Calculated properties

Q: What does binary-encounter-Bethe (BEB) theory on G0W0 levels//ωB97X-D3(BJ) give for gaseous InCl3(NHMe2) (name: trichloro(dimethylamine)indium) (remark: not checked against measurements)?
A: The position of the maximum in the electron ionisation cross-section is 73 eV.

Task: estimate the binary-encounter-Bethe (BEB) theory on G0W0 levels//ωB97X-D3(BJ) result for gaseous NO (name: nitric oxide) (remark: not checked against measurements).
Answer: position of the maximum in the electron ionisation cross-section 100 eV

Task: estimate the binary-encounter-Bethe (BEB) theory on G0W0 levels//ωB97X-D3(BJ) result for gaseous Al(SiH3)Cl (name: chloro(silyl)aluminium) (remark: not checked against measurements).
Answer: position of the maximum in the electron ionisation cross-section 56 eV

Q: What does binary-encounter-Bethe (BEB) theory on G0W0 levels//ωB97X-D3(BJ) give for gaseous MgH(NEtMe) (name: (ethylmethylamido)hydridomagnesium) (remark: not checked against measurements)?
A: The position of the maximum in the electron ionisation cross-section is 67 eV.

Q: What does binary-encounter-Bethe (BEB) theory on G0W0 levels//ωB97X-D3(BJ) give for gaseous SnH2(NMe3) (name: dihydrido(trimethylamine)tin) (remark: not checked against measurements)?
A: The position of the maximum in the electron ionisation cross-section is 64 eV.

Q: What does binary-encounter-Bethe (BEB) theory on G0W0 levels//ωB97X-D3(BJ) give for gaseous ZnMe(SiH3) (name: methyl(silyl)zinc) (remark: not checked against measurements)?
A: The position of the maximum in the electron ionisation cross-section is 68 eV.

Q: What does binary-encounter-Bethe (BEB) theory on G0W0 levels//ωB97X-D3(BJ) give for gaseous In(NH2) (name: amidoindium) (remark: not checked against measurements)?
A: The position of the maximum in the electron ionisation cross-section is 72 eV.

Task: estimate the binary-encounter-Bethe (BEB) theory on G0W0 levels//ωB97X-D3(BJ) result for gaseous AsBr2 (name: arsenic dibromide) (remark: not checked against measurements).
Answer: position of the maximum in the electron ionisation cross-section 58 eV